crystal & space group & method & result \\
\hline
ZrGeCl6 & C2/m & r2SCAN+rVV10 & mean Bader charge (Zr) 2.43 e; mean Bader charge (Ge) 1.24 e; mean Bader charge (Cl) -0.61 e \\
orthorhombic ScZrAg$_6$ & Pmm2, no. 25 & r²SCAN & width of hyperbolic range 0.00 eV; mean interband ε2 from 800 to 2500 nm 32 \\
monoclinic GaZrBr$_7$ & Pc, no. 7 & r2SCAN+rVV10 & nearest neighbours (Ga–Br) 2.27 Å; nearest neighbours (Zr–Br) 2.48 Å \\
orthorhombic K$_2$LiP & Cmcm, no. 63 & r2SCAN+rVV10 & electron density of states mass 0.24 m_e; effective density of conduction states at 300 K 2.9e+18 per cm³; distance to the next conduction band 0.56 eV; hole mass 3.7 m_e; hole density of states mass 4.8 m_e; effective density of valence states at 300 K 2.6e+20 per cm³ \\
triclinic C$_{15}$H$_9$F$_5$N$_2$O$_2$SSe & P$\bar{1}$, no. 2 & r2SCAN+rVV10 & formation energy -0.29 eV/atom \\
monoclinic Na$_2$SrPuBr$_8$ & P2/m, no. 10 & r2SCAN+U & volume 34.9 Å³/atom \\
WPd12 & Im-3 & r²SCAN & mean Bader basin volume (W) 12.2 Å³; mean Bader basin volume (Pd) 15.8 Å³ \\
tetragonal HfMo$_2$ & I4/mmm, no. 139 & r²SCAN & mean Bader basin volume (Hf) 14.8 Å³; mean Bader basin volume (Mo) 18.5 Å³ \\
tetragonal Nb$_2$FeRh$_9$ & P4/mmm, no. 123 & r²SCAN & mean Bader charge (Nb) 1.51 e; mean Bader charge (Fe) 0.77 e; mean Bader charge (Rh) -0.42 e \\
Mg3Au4In7 & C2/m & r²SCAN & volume 22.2 Å³/atom \\
orthorhombic SrPtAs$_2$ & Cmcm, no. 63 & r²SCAN & unscreened plasma energy of free electrons 4.47 eV; least unscreened plasma energy over polarisations 2.69 eV; lowest plasmon 13.34 eV; plasmonic quality −ε1/ε2 at 633 nm 0.20; sunlight absorbed by an opaque piece 45 %; daylight through a 10 nm film 44 % \\
tetragonal Li$_6$LaPd$_2$ & P4/mmm, no. 123 & r²SCAN & field gradient Vzz (La) 5.68 ×10²¹ V/m²; field gradient's asymmetry (La) 0.00; quadrupole coupling size (La) 28.3 MHz; highest NQR line (La) 6.06 MHz; field gradient Vzz (Pd) -10.1 ×10²¹ V/m²; field gradient's asymmetry (Pd) 0.00 \\
tetragonal PdPt$_7$Bi$_2$As$_2$ & I4/mmm, no. 139 & r²SCAN & nearest neighbours (Pt–As) 2.42 Å; nearest neighbours (Pd–Pt) 2.79 Å; nearest neighbours (Pt–Bi) 2.80 Å \\
tetragonal Sc$_5$CoZn$_4$ & P4/mmm, no. 123 & r²SCAN & electrons per atom (filled shells, Sc 3d) 2.1; band centre from the Fermi level (filled shells, Sc 3d) -1.61 eV; electrons per atom (filled shells, Co 3d) 7.8; band centre from the Fermi level (filled shells, Co 3d) -2.00 eV; electrons per atom (filled shells, Zn 3d) 9.9; band centre from the Fermi level (filled shells, Zn 3d) -7.24 eV \\
Ac2SnAt2 & R-3m & r²SCAN & r2SCAN gap without the coupling 0.61 eV \\
orthorhombic Sc$_5$As$_2$Se & Pnma, no. 62 & r²SCAN & resistivity times mean free path along worst axis 51.8 ×10⁻¹⁶ Ω m² \\
trigonal WMo$_3$Te$_2$Se$_6$ & P3m1, no. 156 & r2SCAN+rVV10 & energy above hull 25 meV/atom; cohesive energy 4.55 eV/atom; density 7.62 g/cm³; formation energy with spin-orbit coupling -0.574 eV/atom \\
tetragonal La$_6$AgAu & I4/mmm, no. 139 & r²SCAN & net magnetic moment 0.00 μB/atom \\
monoclinic PbSe$_3$ & P2$_1$/m, no. 11 & r2SCAN+rVV10 & formation energy -0.24 eV/atom \\
hexagonal La$_2$IrGe$_3$ & P6/mmm, no. 191 & r²SCAN & permittivity at 633 nm (ε1) 3.3; permittivity at 633 nm (ε2) 20 \\
Ba2Mg4Zn3Al & P-4m2 & r²SCAN & electrons per atom (filled shells, Ba 5p) 6.0; band centre from the Fermi level (filled shells, Ba 5p) -13.77 eV; electrons per atom (filled shells, Zn 3d) 10; band centre from the Fermi level (filled shells, Zn 3d) -7.26 eV; electrons per atom (filled shells, Al 3p) 3.5; band centre from the Fermi level (filled shells, Al 3p) -1.52 eV \\
tetragonal Ti$_3$CuGa$_2$ & P4/mmm, no. 123 & r²SCAN & resistivity times mean free path along worst axis 20.5 ×10⁻¹⁶ Ω m² \\
monoclinic Sr$_2$Co$_2$Si$_2$C & C2/m, no. 12 & r²SCAN & net magnetic moment 0.00 μB/atom \\
orthorhombic SrLaCuTe$_3$ & Pnma, no. 62 & r2SCAN+rVV10 & volume 31.6 Å³/atom \\